DFT results

Compound	Case	Method	Remark	Decadic logarithm of the reaction probability per incident molecule at 250 °C
clean TiN (100) facet	reaction C5H7O2* + H2O → Hacac + OH* at a full inhibitor layer of acetylacetone (enol) (bound by Hacac → C5H7O2* + ½ H2; 3.4 per nm²), cell footprint 1.78 nm², gas pressure set to 10 Pa	transition-state theory on r2SCAN+rVV10	this method missed its lab check on layers' densities and losses; no saddle was found	-6.1